AlGaInP3 in Cm, external pressure of 1 GPa
functional: PBE
maximum distance from Ga to its first-shell neighbors: 2.397 angstrom
volumetric change: -1.334 %

Ga3PSb2 in Imm2
functional: r2SCAN
maximum distance from Ga to its first-shell neighbors: 2.654 angstrom

AlGa2As3 in Imm2, under uniaxial strain of -0.8% in the [010] direction
functional: PBE
maximum distance from Ga to its first-shell neighbors: 2.490 angstrom
mean strain normal to the load axis: 0.181 %

GaIn4Sb5 in Imm2, under uniaxial strain of +1.2% in the [001] direction
functional: r2SCAN
maximum distance from Ga to its first-shell neighbors: 2.721 angstrom
mean strain normal to the load axis: -0.386 %

Al2Ga2PSb3 in Pm, +2.25% isotropic strain within the (001) plane
functional: PBEsol
maximum distance from Ga to its first-shell neighbors: 2.716 angstrom
lattice strain perpendicular to the (001) planes: -1.467 %

BaSrGa4Te8 in C2, +0.75% uniaxial strain along [001]
functional: PBEsol
maximum distance from Ga to its first-shell neighbors: 2.655 angstrom
mean strain normal to the load axis: -0.198 %

InGaTe2 in I222, at 3 GPa
functional: r2SCAN
maximum distance from Ga to its first-shell neighbors: 3.505 angstrom
volumetric change: -9.498 %

GaScSi2O7 in C2, external pressure of 10 GPa
functional: PBEsol
maximum distance from Ga to its first-shell neighbors: 2.021 angstrom
volumetric change: -5.419 %

GaIn2Sb3 in Imm2, under uniaxial strain of +3.6% in the [100] direction
functional: PBEsol
maximum distance from Ga to its first-shell neighbors: 2.724 angstrom
mean strain normal to the load axis: -1.014 %

Ga3AlAs4 in Pmm2, -1% biaxial strain in the (100) plane
functional: PBEsol
maximum distance from Ga to its first-shell neighbors: 2.448 angstrom
lattice strain perpendicular to the (100) planes: 0.601 %

AlGaN2 in Pmc2_1, under uniaxial strain of -2% in the [010] direction
functional: PBEsol
maximum distance from Ga to its first-shell neighbors: 1.958 angstrom
mean strain normal to the load axis: 0.507 %

BiGaAg6 in Pmm2, -0.75% isotropic strain within the (001) plane
functional: PBE
maximum distance from Ga to its first-shell neighbors: 3.141 angstrom
lattice strain perpendicular to the (001) planes: 0.902 %

InGaAsSb in Pmm2, +1.2% biaxial strain in the (001) plane
functional: PBE
maximum distance from Ga to its first-shell neighbors: 2.691 angstrom
lattice strain perpendicular to the (001) planes: -1.138 %

AlGaCu in Fmmm
functional: PBEsol
maximum distance from Ga to its first-shell neighbors: 3.231 angstrom

GaInAs2 in Aem2, under uniaxial strain of -1% in the [001] direction
functional: r2SCAN
maximum distance from Ga to its first-shell neighbors: 2.494 angstrom
mean strain normal to the load axis: 0.330 %

AlGa5As6 in Cm, +0.5% isotropic strain within the (001) plane
functional: r2SCAN
maximum distance from Ga to its first-shell neighbors: 2.471 angstrom
lattice strain perpendicular to the (001) planes: -0.344 %

Ga2PAs in Pmn21, +0.8% uniaxial strain along [010]
functional: PBEsol
maximum distance from Ga to its first-shell neighbors: 2.455 angstrom
mean strain normal to the load axis: -0.184 %

Ga2MoSc in Pmm2, +2% isotropic strain within the (001) plane
functional: PBEsol
maximum distance from Ga to its first-shell neighbors: 3.127 angstrom
lattice strain perpendicular to the (001) planes: -1.728 %

YScGaN3 in Cm, -3% biaxial strain in the (001) plane
functional: PBEsol
maximum distance from Ga to its first-shell neighbors: 2.311 angstrom
lattice strain perpendicular to the (001) planes: 1.796 %

GaAuSSe in Cm, -1% isotropic strain within the (001) plane
functional: r2SCAN+D3(BJ)
maximum distance from Ga to its first-shell neighbors: 2.529 angstrom
lattice strain perpendicular to the (001) planes: 1.536 %

GaAuIn2P4 in Pmm2
functional: PBEsol
maximum distance from Ga to its first-shell neighbors: 2.391 angstrom

Al2GaP3 in Cm, under uniaxial strain of +1.5% in the [001] direction
functional: PBE
maximum distance from Ga to its first-shell neighbors: 2.416 angstrom
mean strain normal to the load axis: -0.265 %

Ga2SiO5 in Pnma, -1% biaxial strain in the (010) plane
functional: PBE
maximum distance from Ga to its first-shell neighbors: 2.059 angstrom
lattice strain perpendicular to the (010) planes: 0.601 %

Ga3AlIn4P6As2 in Pm, -0.8% isotropic strain within the (001) plane
functional: PBE
maximum distance from Ga to its first-shell neighbors: 2.458 angstrom
lattice strain perpendicular to the (001) planes: 0.397 %